Simulation summary

Crystal & System & Functional & Remark & Result \\
\hline
amorphous SiO$_2$ surface with an OH density of 4.1 nm⁻² & reaction C6H6O3P* + H* → C6H6 + HO3P* at a full inhibitor layer of phenylphosphonic acid (bound by PhPO3H2 + OH* → PC6H6O3* + H2O; 3.4 per nm²), 1.45 nm² cell & transition-state theory on ωB97M-V//r²SCAN+rVV10 & r2SCAN+rVV10 missed its lab check on layers' densities and losses; one patch of a glass that a learned potential made; other bonds change too; the slab has a lower form; with estimated vibrations & lg(k$_{forward}$/s⁻¹) at 250 °C -19.8 \\
bare tungsten(110) & reaction Si2Cl6 → Si(SiCl3)Cl2* + Cl* at a full inhibitor layer of butanethiol (bound by BuSH → C4H9S* + ½ H2; 6.1 per nm²), less one molecule per cell,, 1.48 nm² cell, gas at 10 Pa & transition-state theory on optB88-vdW//r²SCAN+rVV10 & not checked against measurements; from a constrained structure, not a true saddle; the reference layer relaxed to a lower form; the top may be a constrained point on the way into the layer; with estimated vibrations & Arrhenius activation energy E$_a$ with the adsorbed state as initial state, T = 400 °C 1.29 eV; log10 of the first-order rate constant for reaction of the adsorbed species, in s⁻¹, at 400 °C 2.7; log10 of the forward rate per site in s⁻¹ at 400 °C, ignoring the reverse reaction -5.6 \\